Compound & Symmetry & Case & Functional & Remark & Result \\
\hline
stibnite antimony trisulfide & #62 & S-on-Sb antisite defect, site 4c at 0.03 0.25 0.17 & r²SCAN+rVV10 with HSE06 band edges & further charges may be stable & zero-phonon energy for electron capture at a centre of charge +1 1.18 eV; lattice reorganization energy λ (e⁻ capture, initial q = +1) 1.23 eV; average phonon energy ⟨ħω⟩ for electron trapping at a defect of charge +1 11 meV; S (Huang–Rhys, lower bound) for e⁻ capture at q = +1 113.3; classical barrier for nonradiative electron capture in the +1 charge state 0.00 eV \\
orthorhombic magnesium silicon nitride & - & Mg-on-Si antisite defect & r²SCAN with HSE06 band edges & - & zero-phonon energy for electron capture at a centre of charge -1 3.42 eV; lattice reorganization energy λ (e⁻ capture, initial q = -1) 0.71 eV; average phonon energy ⟨ħω⟩ for electron trapping at a defect of charge -1 82 meV; S (Huang–Rhys, lower bound) for e⁻ capture at q = -1 8.6; classical barrier for nonradiative electron capture in the -1 charge state 2.60 eV; luminescence band maximum for radiative capture of an electron by the defect with charge -1 2.71 eV \\
orthorhombic NaLaGa$_{4}$S$_{8}$ & #70 & Ga vacancy, site 32h at 0.09 0.3 0.25 & r²SCAN with HSE06 band edges & further charges may be stable & zero-phonon energy for electron capture at a centre of charge 0 1.69 eV; lattice reorganization energy λ (e⁻ capture, initial q = 0) 0.78 eV; average phonon energy ⟨ħω⟩ for electron trapping at a defect of charge 0 32 meV; classical barrier for nonradiative electron capture in the 0 charge state 0.27 eV; luminescence band maximum for radiative capture of an electron by the defect with charge 0 0.91 eV; emission linewidth at 300 K for electron capture by the 0 charge state 0.50 eV \\
rhombohedral Zn$_{3}$GaAlSe$_{6}$ & #146 & Li at the Zn position & r²SCAN with HSE06 band edges & further charges may be stable & zero-phonon energy for electron capture at a centre of charge 0 1.75 eV; lattice reorganization energy λ (e⁻ capture, initial q = 0) 0.45 eV; average phonon energy ⟨ħω⟩ for electron trapping at a defect of charge 0 25 meV; S (Huang–Rhys, lower bound) for e⁻ capture at q = 0 17.7; classical barrier for nonradiative electron capture in the 0 charge state 0.94 eV; luminescence band maximum for radiative capture of an electron by the defect with charge 0 1.30 eV \\
AgInTeS & Cc & In vacancy & r²SCAN+rVV10 with HSE06 band edges & further charges may be stable & zero-phonon energy for electron capture at a centre of charge 0 0.78 eV; lattice reorganization energy λ (e⁻ capture, initial q = 0) 0.64 eV; average phonon energy ⟨ħω⟩ for electron trapping at a defect of charge 0 15 meV; S (Huang–Rhys, lower bound) for e⁻ capture at q = 0 43.8; classical barrier for nonradiative electron capture in the 0 charge state 0.01 eV \\
tetragonal Sr$_{6}$Al$_{7}$O$_{16}$F & #122 & Li at the Sr position, site 8d at 0.64 0.25 0.12 & r²SCAN with HSE06 band edges & further charges may be stable & zero-phonon energy for electron capture at a centre of charge 0 3.14 eV; lattice reorganization energy λ (e⁻ capture, initial q = 0) 1.31 eV; luminescence band maximum for radiative capture of an electron by the defect with charge 0 1.82 eV; emission linewidth at 300 K for electron capture by the 0 charge state 0.73 eV \\
YCuOSe & P4/nmm & V on Cu's site & r²SCAN with HSE06 band edges & - & zero-phonon line energy E$_{ZPL}$ for capture of a hole by the defect with charge 0 1.45 eV; Franck–Condon relaxation energy on hole trapping by the 0 charge state 0.56 eV; average phonon energy for hole capture in charge state 0 16 meV; lower bound on the HR factor for hole capture at charge 0 35.7; crossing-point barrier for nonradiative multiphonon hole capture by the center in charge state 0 0.35 eV; PL peak position for radiative hole capture by the 0 charge state 0.89 eV \\
tetragonal Ag$_{2}$GaBO$_{4}$ & #82 & Be at the B position & r²SCAN with HSE06 band edges & further charges may be stable & zero-phonon energy for electron capture at a centre of charge 0 0.87 eV; lattice reorganization energy λ (e⁻ capture, initial q = 0) 0.78 eV; average phonon energy ⟨ħω⟩ for electron trapping at a defect of charge 0 54 meV; classical barrier for nonradiative electron capture in the 0 charge state 0.00 eV \\